At the GGA-PBEsol level, monoclinic Zn2ScAl3O8 (zinc scandium aluminum oxide) (space group Cm) (on the lattice of Zn2GaAl3O8) shows a conduction-band effective mass of 0.35 mₑ.

At the r2SCAN+D3(BJ) level, hexagonal zinc selenide (space group P6_3/mmc) (remark: doubtful) shows a near-Fermi-level density of states (DOS, window half-width ≈ 0.2 eV) of 0.033 states/eV per atom.

According to GGA-PBEsol, Nb2O5 (space group Cmmm) (+1.6% uniaxial strain along [100], other dimensions held) has a calculated band gap of 1.46 eV. Measurements on unstrained Nb2O5 (phase not stated) find a band gap of 3.4 eV (approximate).

According to PW91, In2GaAlS6 (space group P-6m2) has a conduction-band effective mass of 0.10 mₑ.